Computed values

| formula | space group | theory | result |
|---|---|---|---|
| triclinic BiMnO(AsO$_4$) | P$\bar{1}$ | r2SCAN+U | electrons per atom (filled shells, Bi 6s) 1.7; band centre from the valence band top (filled shells, Bi 6s) -9.12 eV; electrons per atom (filled shells, Bi 6p) 1.4; band centre from the valence band top (filled shells, Bi 6p) -4.50 eV; electrons per atom (filled shells, Mn 3d) 5.1; band centre from the valence band top (filled shells, Mn 3d) -2.19 eV |
| tetragonal V-Cr-Co compound V$_5$Cr$_4$Co | P4/mmm | r2SCAN | electrons per atom (filled shells, V 3d) 3.9; band centre from the Fermi level (filled shells, V 3d) -1.74 eV; electrons per atom (filled shells, Cr 3d) 5.2; band centre from the Fermi level (filled shells, Cr 3d) -1.68 eV; electrons per atom (filled shells, Co 3d) 7.8; band centre from the Fermi level (filled shells, Co 3d) -2.50 eV |